At the rSCAN level, CrMn$_2$Pt (#225) (using the CrMn$_2$Co cell parameters) (remark: doubtful) shows a total magnetic moment per atom of 1.43 Bohr magnetons per atom.